SCAN gives MgZnAl$_4$O$_8$ (space group F$\bar{4}$3m) a calculated energy band gap of 5.16 eV.
DFT-PBE predicts that CsCl-type MnHg (space group Pm-3m) (-1.5% biaxial strain in the (111) plane) has a cell parameter a of 3.287 Å, a D$_{calc}$ of 11.96 g/cm3, an average distance from each atom to its closest neighbor of 2.831 Å, a shortest Mn–X distance (X in the first shell) of 2.831 Å, a maximum distance from Mn to its first-shell neighbors of 2.893 Å and an ε$_{zz}$ (z normal to the (111) plane) of 0.953 %. As measured, unstrained MnHg (α, CsCl type, Pm-3m) has a = 3.318 Å.
PBE+D3 gives Ca$_2$SnO$_4$ (dicalcium stannate) (space group Pbam) (uniaxial strain ∥ [001]: -0.5%) a calculated energy band gap of 2.61 eV. In experiments on unstrained Ca2SnO4 (Pbam), the band gap is 5.05 eV.
DFT (r2SCAN) gives HfTaC2 (space group P4/mmm) a cell volume per atom of 11.8 Å^3/atom.